Calculated properties

bare Ag(100) following fluorine adsorption, 6.0 × 10¹⁴ cm⁻² F added (1.33 nm² cell) was studied in r2SCAN+rVV10 (remark: from a provisional projection), where its back-bond strength as mean ICOHP before modification, Ag–Ag bonds that stay intact at surface Ag bonding to 2 added F equals -0.65 eV and its average back-bond ICOHP to Ag after surface modification (unbroken bonds, surface Ag with 2 added F) equals -0.57 eV.